Simulation summary

## the gas-phase dissociation NbO(OH)2⁺ → NbO(OH) + OH⁺
ωB97M-V//ωB97X-D3(BJ) results
remark: not checked against measurements
dissociation energy at 0 K: 10.65 eV

## gas-phase elimination of an atomic chlorine anion from ZrCl(OH)2⁻ to leave Zr(OH)2
ωB97M-V//ωB97X-D3(BJ) results
remark: not checked against measurements; a ground state's spin is unsure
dissociation energy at 0 K: 2.53 eV

## gas-phase dissociation MoO2Cl(OEt)⁻ → MoO2(OEt) + Cl⁻
ωB97M-V//ωB97X-D3(BJ) results
remark: not checked against measurements
dissociation energy at 0 K: 2.69 eV

## gas-phase fragmentation of precursor ion IrI(CO)3⁺ to product ion IrI(CO)2⁺ and neutral CO
ωB97M-V//ωB97X-D3(BJ) results
remark: not checked against measurements
dissociation energy at 0 K: 1.90 eV

## the gas-phase dissociation InCl2(NHtBu)⁺ → InCl2 + NHtBu⁺ (rearranged)
ωB97M-V//ωB97X-D3(BJ) results
remark: not checked against measurements; the ion is at best metastable
dissociation energy at 0 K: -0.66 eV

## gas-phase dissociation Zr(NH2)2(NMe2)2⁺ → Zr(NH2)(NMe2)2 + NH2⁺
ωB97M-V//ωB97X-D3(BJ) results
remark: not checked against measurements
dissociation energy at 0 K: 8.42 eV

## gas-phase dissociation WO2(NMe2)2⁺ → WO2(NMe2)⁺ + NMe2
ωB97M-V//ωB97X-D3(BJ) results
remark: not checked against measurements
dissociation energy at 0 K: 3.81 eV

## F atom loss from gas-phase AlFCl2⁻ to give AlCl2⁻
ωB97M-V//ωB97X-D3(BJ) results
remark: not checked against measurements
dissociation energy at 0 K: 5.31 eV

## the gas-phase dissociation nacnac⁺ (rearranged) → CH3NC(CH3)CHC(CH3)N⁺ (rearranged) + CH3, parent molecule: the neutral radical of the N,N'-dimethyl-2,4-pentanediiminato ligand
ωB97M-V//ωB97X-D3(BJ) results
remark: not checked against measurements
dissociation energy at 0 K: 4.04 eV

## gas-phase dissociation AsH2(NEt2)⁻ → AsH2⁻ + NEt2
ωB97M-V//ωB97X-D3(BJ) results
remark: not checked against measurements; the ion is at best metastable
dissociation energy at 0 K: 0.36 eV

## the gas-phase dissociation BCl2(NH3)⁺ → BCl2 + NH3⁺
ωB97M-V//ωB97X-D3(BJ) results
remark: not checked against measurements
dissociation energy at 0 K: 5.75 eV

## dissociation of gas-phase GeH2Br⁺ into GeHBr⁺ and H
ωB97M-V//ωB97X-D3(BJ) results
remark: not checked against measurements
dissociation energy at 0 K: 3.21 eV

## gas-phase fragmentation of precursor ion Ga(NCO)2⁺ to product ion Ga(NCO)⁺ and neutral NCO
ωB97M-V//ωB97X-D3(BJ) results
remark: not checked against measurements
dissociation energy at 0 K: 3.81 eV

## the gas-phase dissociation GeCl3(NEtMe)⁺ → GeCl2(NEtMe)⁺ + Cl
ωB97M-V//ωB97X-D3(BJ) results
remark: not checked against measurements; the ion is at best metastable
dissociation energy at 0 K: 2.74 eV

## the gas-phase dissociation GeHI⁺ → GeH⁺ + I
ωB97M-V//ωB97X-D3(BJ) results
remark: not checked against measurements
dissociation energy at 0 K: 1.45 eV

## gas-phase dissociation SnH2(NMe2)2⁻ → SnH2(NMe2)⁻ + NMe2
ωB97M-V//ωB97X-D3(BJ) results
remark: not checked against measurements; the ion is at best metastable
dissociation energy at 0 K: 0.55 eV

## gas-phase elimination of an atomic chlorine anion from RuClBr2⁻ to leave RuBr2
ωB97M-V//ωB97X-D3(BJ) results
remark: not checked against measurements
dissociation energy at 0 K: 2.71 eV

## gas-phase dissociation GaMe2(NMe3)⁺ → GaMe2⁺ + NMe3
ωB97M-V//ωB97X-D3(BJ) results
remark: not checked against measurements
dissociation energy at 0 K: 1.93 eV

## breakup of the loosely bound anionic complex InCl3(OH2)⁻ into free Cl⁻ and neutral InCl2(OH2) in vacuum
ωB97M-V//ωB97X-D3(BJ) results
remark: not checked against measurements
dissociation energy at 0 K: 2.28 eV

## formation of rearranged MnOCl⁺ from MnO2Cl⁺ by O-atom loss in the gas phase
ωB97M-V//ωB97X-D3(BJ) results
remark: not checked against measurements; unsure, as CCSD(T) disagrees; the double hybrid and the other functionals disagree; spin-contaminated; a ground state's spin is unsure
dissociation energy at 0 K: 1.81 eV

## the gas-phase dissociation CF3CF2CH3⁺ → CF3CF2CH2 + H⁺, parent molecule: 1,1,1,2,2-pentafluoropropane
ωB97M-V//ωB97X-D3(BJ) results
remark: not checked against measurements
dissociation energy at 0 K: 6.52 eV

## gas-phase dissociation SiH3(CH2tBu)⁺ → SiH2(CH2tBu)⁺ + H
ωB97M-V//ωB97X-D3(BJ) results
remark: not checked against measurements
dissociation energy at 0 K: 1.11 eV

## gas-phase dissociation SiCl2(thf)⁻ (in loosely held pieces) → SiCl2⁻ + THF, thf: tetrahydrofuran
ωB97M-V//ωB97X-D3(BJ) results
remark: not checked against measurements
dissociation energy at 0 K: 0.34 eV

## the gas-phase dissociation WCl4⁺ → WCl3 + Cl⁺
ωB97M-V//ωB97X-D3(BJ) results
remark: not checked against measurements
dissociation energy at 0 K: 8.53 eV

## dissociation of gas-phase CrOBr2⁺ into CrBr2⁺ and O
ωB97M-V//ωB97X-D3(BJ) results
remark: not checked against measurements; unsure, as CCSD(T) disagrees; spin-contaminated
dissociation energy at 0 K: 3.56 eV

## Cl atom loss from gas-phase HfH2Cl2⁻ to give HfH2Cl⁻
ωB97M-V//ωB97X-D3(BJ) results
remark: not checked against measurements; spin-contaminated
dissociation energy at 0 K: 5.64 eV

## gas-phase dissociation SnMe2Br2⁺ → SnMe2Br + Br⁺
ωB97M-V//ωB97X-D3(BJ) results
remark: not checked against measurements
dissociation energy at 0 K: 5.70 eV

## the gas-phase dissociation WF5(NHMe)⁺ → WF5 + NHMe⁺ (rearranged)
ωB97M-V//ωB97X-D3(BJ) results
remark: not checked against measurements; the ion is at best metastable
dissociation energy at 0 K: -0.52 eV

## the gas-phase dissociation Co(CO)2(NO)(N2)⁺ → Co(CO)(NO)(N2)⁺ + CO
ωB97M-V//ωB97X-D3(BJ) results
remark: not checked against measurements; far from the other functionals; spin-contaminated
dissociation energy at 0 K: 0.91 eV

## the gas-phase dissociation Al(SiH3)Cl2⁻ → Al(SiH3)Cl + Cl⁻
ωB97M-V//ωB97X-D3(BJ) results
remark: not checked against measurements
dissociation energy at 0 K: 2.57 eV

## unimolecular decomposition of RuS⁻ to Ru and S⁻ in vacuum
ωB97M-V//ωB97X-D3(BJ) results
remark: not checked against measurements; an atom's spin-orbit lowering may be too small
dissociation energy at 0 K: 3.44 eV

## gas-phase dissociation Si(NEtMe)(OMe)2⁻ → Si(NEtMe)(OMe) + OCH3⁻
ωB97M-V//ωB97X-D3(BJ) results
remark: not checked against measurements
dissociation energy at 0 K: 2.52 eV